Formula & Symmetry & Functional & Result \\
\hline
LiCoMn2S4 & I-42m & r2SCAN meta-GGA & density 3.19 g/cm³; energy above competing phases 54 meV/atom; cohesive energy 4.02 eV/atom; states at Fermi level 0.35 per eV per atom \\
trigonal Ba$_2$MgIrO$_6$ & P-3m1 & r2SCAN meta-GGA & density 7.21 g/cm³; energy above competing phases 15 meV/atom; cohesive energy 5.29 eV/atom \\